First-principles data

AuBa2Ca (Amm2, No. 38) was studied in hybrid DFT (HSE06), where its formation energy equals -0.32 eV/atom.
AgTe2Y (C2/m, No. 12) was studied in DFT (r2SCAN), where its formation energy equals -1.09 eV/atom.
IrNbTaTi (F-43m, No. 216) was studied in DFT (PBEsol), where its formation energy equals -0.49 eV/atom.
AgNbRu (P63/mmc, No. 194) was studied in r2SCAN-L, where its formation energy equals 0.39 eV/atom.
N6TiZn3Zr2 (P31m, No. 157) was studied in r2SCAN+D3(BJ)-ATM, where its formation energy equals -1.12 eV/atom.
Within PET-OMAD-S (machine-learned potential), Cs2Au2ZnHgTe4 (C222) is found to have a formation energy of -0.47 eV/atom.
TiIrHgAl (F-43m) was studied in DFT (r2SCAN), where its formation energy equals -0.38 eV/atom.
Sr2ScO3H (I4mm) was studied in DFT (PBEsol), where its formation energy equals -2.65 eV/atom.
GaMnPtRh (F-43m, No. 216) was studied in AM05 (remark: doubtful: it includes the strain energy of another functional's geometry), where its formation energy equals -0.47 eV/atom.
AlAs2Na3 (Ibam, No. 72) was studied in DFT (PBEsol), where its formation energy equals -0.49 eV/atom.
GeMgO5Zn3 (Imm2, No. 44) was studied in DFT (r2SCAN), where its formation energy equals -1.61 eV/atom.
Within hybrid DFT (HSE06), Al5TaTi4 (P4/mmm, No. 123) (remark: doubtful: it includes the strain energy of another functional's geometry) is found to have a formation energy of -0.42 eV/atom.